Calculated properties

Crystal  Space group  Case  Theory  Remark  Fermi contact hyperfine coupling a_iso of ¹⁷O [MHz]  ¹⁷O axial hyperfine parameter b with A∥ = a + 2b [MHz]
α-quartz silicon(IV) oxide  P3221  O_i, charge -1, spin 1/2, about C1 symmetry, nucleus: O with 2 Si at 1.60 Å, 2.73 Å from the atom with the most spin  r2SCAN on HSE06 geometries  in a test radical the isotropic part was over 25% off the all-electron value  -8.63  -2.14